Calculated properties

| Formula | System | Method | Remark | Mean effective coordination number of La | Mean bond length of La [Å] | Mean Bader charge of La [e] | Shortest distance from La to H [Å] | Mean change in the bond vectors far from the dopants [Å] |
|---|---|---|---|---|---|---|---|---|
| slab model of the orthorhombic Pca21 ZrO₂ (001) surface (free-standing, 6 cation layers) | c-axis polarization, (1×2) surface cell, passivated with 2 OH⁻ at the positive polar face and 2 H⁺ at the negative polar face, 1 La on Zr sites plus 1 H interstitials in a 53 Å² cell, dopants in the top cation layer at the negative polar face | r2SCAN+rVV10 | not checked against measurements | 5.0 | 2.381 | 2.19 | 3.40 | 0.01 |